BEEF-vdW gives bismuth substituting for tungsten (BiW) in sanmartinite (zinc tungsten oxide) (1/8 substitution) (remark: doubtful: it includes the strain energy of another functional's geometry) an energy of substitution of 7.47 eV.

DFT (PBEsol) predicts that gold substituting for cadmium (AuCd) (site 3 of 5) in monoclinic Cd₅MgS₄Te₂ (Cm, monoclinic) (1/15 substitution) (remark: doubtful) has an energy of substitution of 1.60 eV.

r2SCAN meta-GGA gives P substituting for Sb (site 4 of 4) in In3AlSb4 (R3m) (1 in 16) a unit cell dimension a of 4.540 Å, a lattice parameter c of 44.45 Å, a mean distance between the dopant and its 4 nearest neighbours of 2.622 Å and a volumetric strain based on volume per atom of -1.901 %.

PET-OMat-S+D3(BJ) (machine-learned potential) gives MgCdZn3Te5 (R3m) a c44 of 13.93 GPa, a VRH Poisson's ratio of 0.331, a polycrystalline longitudinal sound velocity of 3.490 km/s, a transverse acoustic velocity vT in polycrystalline form of 1.755 km/s and an elastic Debye temperature θD of 187.7 K.

DFT (PBEsol) predicts that a (010) slab of monoclinic ordered Hg₀.₄Zn₀.₆Te (Cm, monoclinic) (t_film = 8.8 Å) has a specific surface energy of 0.25 J/m^2.

r2SCAN meta-GGA predicts that a neutral Al interstitial in GaAl6P2As5 (Imm2) (28-atom cell, from the pure elements) has an E_form of 3.39 eV.

r2SCAN-L predicts that a (010) slab of monoclinic Zn₂Hg₂STe₃ (Cm, monoclinic) (t_film = 10.8 Å) has an EA of 4.19 eV.

r2SCAN+SOC predicts that rhodium substituting for iridium (RhIr) in D019 Ir₃W (P6₃/mmc, hexagonal) (1/18 substitution) has a density of states N(E) averaged over approximately EF ± 0.4 eV of 0.559 states/eV per atom.

r2SCAN meta-GGA gives Fe4PdPtB4 (P4/m) a V/N of 9.9 A^3/atom.

r2SCAN meta-GGA gives orthorhombic GaZnMg₆ (Amm2, orthorhombic) a density of states N(E) averaged over approximately EF ± 0.4 eV of 0.350 states/eV per atom.

HISS predicts that a 2D form of PdCl₂ (palladous chloride) has an ionisation energy of 8.36 eV.

r2SCAN+SOC gives tetragonal ScLa₄ (I4/mmm, tetragonal) a V/N of 34.4 A^3/atom.